1. CoNi<sub>4</sub>Cu<sub>11</sub> in P4/mmm: r2SCAN meta-GGA (remark: the magnetic order is undecided) net magnetization 0.0 μ_B/atom
2. La<sub>2</sub>ZnO<sub>2</sub>Te<sub>2</sub> in P4<sub>2</sub>/nmc: r2SCAN meta-GGA net magnetization 0.0 μ_B/atom